formula  symmetry  case  theory  result
LiHfRh2  Fm-3m, No. 225  -  r2SCAN, for the best-conducting or the mean polarisation  photon energy at which the imaginary part of the interband dielectric function reaches 1 (highest-conductivity polarization or polarization average) 0.37 eV
Ca2N  R-3m, No. 166  -  r2SCAN+rVV10, for the best-conducting or the mean polarisation  photon energy at which the imaginary part of the interband dielectric function reaches 1 (highest-conductivity polarization or polarization average) 1.93 eV; E_pl of the lowest plasmon mode (best-conducting or average polarization) 1.45 eV
AgSnP2Se6  C2, No. 5  -  r2SCAN, for the best-conducting or the mean polarisation  photon energy at which the imaginary part of the interband dielectric function reaches 1 (highest-conductivity polarization or polarization average) 0.65 eV; E_pl of the lowest plasmon mode (best-conducting or average polarization) 0.57 eV
SrAlSn  P3m1, No. 156  -  r2SCAN, for the best-conducting or the mean polarisation  photon energy at which the imaginary part of the interband dielectric function reaches 1 (highest-conductivity polarization or polarization average) 0.58 eV
BaAgO2  P4/mmm, No. 123  -  r2SCAN, for the best-conducting or the mean polarisation  photon energy at which the imaginary part of the interband dielectric function reaches 1 (highest-conductivity polarization or polarization average) 1.44 eV; E_pl of the lowest plasmon mode (best-conducting or average polarization) 2.37 eV
ScNiC  P42/mmc, No. 131  -  r2SCAN+rVV10, for the best-conducting or the mean polarisation  photon energy at which the imaginary part of the interband dielectric function reaches 1 (highest-conductivity polarization or polarization average) 0.32 eV; E_pl of the lowest plasmon mode (best-conducting or average polarization) 14.37 eV
ZnB2N2  P-3m1, No. 164  -  r2SCAN+rVV10, for the best-conducting or the mean polarisation  photon energy at which the imaginary part of the interband dielectric function reaches 1 (highest-conductivity polarization or polarization average) 0.37 eV; E_pl of the lowest plasmon mode (best-conducting or average polarization) 1.81 eV
ZrCl2F  Cmcm, No. 63  -  r2SCAN+D4, for the best-conducting or the mean polarisation  photon energy at which the imaginary part of the interband dielectric function reaches 1 (highest-conductivity polarization or polarization average) 0.36 eV; E_pl of the lowest plasmon mode (best-conducting or average polarization) 2.54 eV
delta′-NbN  P63/mmc, No. 194  -  r2SCAN, for the best-conducting or the mean polarisation  photon energy at which the imaginary part of the interband dielectric function reaches 1 (highest-conductivity polarization or polarization average) 0.59 eV; E_pl of the lowest plasmon mode (best-conducting or average polarization) 12.36 eV
KIrB  P4/nmm, No. 129  wavelength: 633, thickness: 10  PBEsol, for the best-conducting or the mean polarisation  photon energy at which the imaginary part of the interband dielectric function reaches 1 (highest-conductivity polarization or polarization average) 0.82 eV
CdI2-type ZrTe2  -  -  r2SCAN+D4, for the best-conducting or the mean polarisation  photon energy at which the imaginary part of the interband dielectric function reaches 1 (highest-conductivity polarization or polarization average) 0.65 eV
LiBiNb2S4  R-3m  -  r2SCAN+rVV10, for the best-conducting or the mean polarisation  photon energy at which the imaginary part of the interband dielectric function reaches 1 (highest-conductivity polarization or polarization average) 0.45 eV; E_pl of the lowest plasmon mode (best-conducting or average polarization) 3.92 eV
LiAlSn  P63mc, No. 186  -  r2SCAN, for the best-conducting or the mean polarisation  photon energy at which the imaginary part of the interband dielectric function reaches 1 (highest-conductivity polarization or polarization average) 0.82 eV
Cs2Ag3BH4  R3m, No. 160  -  r2SCAN+rVV10, for the best-conducting or the mean polarisation  photon energy at which the imaginary part of the interband dielectric function reaches 1 (highest-conductivity polarization or polarization average) 0.44 eV; E_pl of the lowest plasmon mode (best-conducting or average polarization) 2.89 eV
Sc2TiN3  P-3m1  wavelength: 633, thickness: 10  PBEsol, for the best-conducting or the mean polarisation  photon energy at which the imaginary part of the interband dielectric function reaches 1 (highest-conductivity polarization or polarization average) 0.54 eV
CaAgI  P-3m1  -  r2SCAN+rVV10, for the best-conducting or the mean polarisation  photon energy at which the imaginary part of the interband dielectric function reaches 1 (highest-conductivity polarization or polarization average) 0.82 eV; E_pl of the lowest plasmon mode (best-conducting or average polarization) 0.87 eV
KSrCu2P2  P-3m1  -  r2SCAN+rVV10, for the best-conducting or the mean polarisation  photon energy at which the imaginary part of the interband dielectric function reaches 1 (highest-conductivity polarization or polarization average) 0.49 eV; E_pl of the lowest plasmon mode (best-conducting or average polarization) 1.61 eV
LiLuI3  P6322, No. 182  -  r2SCAN+rVV10, for the best-conducting or the mean polarisation  photon energy at which the imaginary part of the interband dielectric function reaches 1 (highest-conductivity polarization or polarization average) 4.72 eV; E_pl of the lowest plasmon mode (best-conducting or average polarization) 1.77 eV
WOBr2  C2/m, No. 12  -  r2SCAN+rVV10, for the best-conducting or the mean polarisation  photon energy at which the imaginary part of the interband dielectric function reaches 1 (highest-conductivity polarization or polarization average) 3.08 eV; E_pl of the lowest plasmon mode (best-conducting or average polarization) 2.45 eV
Li2TaN2  P-3m1, No. 164  -  r2SCAN+rVV10, for the best-conducting or the mean polarisation  photon energy at which the imaginary part of the interband dielectric function reaches 1 (highest-conductivity polarization or polarization average) 2.66 eV; E_pl of the lowest plasmon mode (best-conducting or average polarization) 2.17 eV
1T-TaS2  P-3m1  -  r2SCAN+rVV10, for the best-conducting or the mean polarisation  photon energy at which the imaginary part of the interband dielectric function reaches 1 (highest-conductivity polarization or polarization average) 0.68 eV
NeHg2SbF6  P2/m, No. 10  -  r2SCAN+rVV10, for the best-conducting or the mean polarisation  photon energy at which the imaginary part of the interband dielectric function reaches 1 (highest-conductivity polarization or polarization average) 4.90 eV; E_pl of the lowest plasmon mode (best-conducting or average polarization) 3.23 eV
ThAuSi  P-6m2, No. 187  -  r2SCAN+rVV10, for the best-conducting or the mean polarisation  photon energy at which the imaginary part of the interband dielectric function reaches 1 (highest-conductivity polarization or polarization average) 0.55 eV; E_pl of the lowest plasmon mode (best-conducting or average polarization) 15.10 eV
Th2Se4SCl  Pmm2, No. 25  -  r2SCAN+rVV10, for the best-conducting or the mean polarisation  photon energy at which the imaginary part of the interband dielectric function reaches 1 (highest-conductivity polarization or polarization average) 1.50 eV; E_pl of the lowest plasmon mode (best-conducting or average polarization) 15.30 eV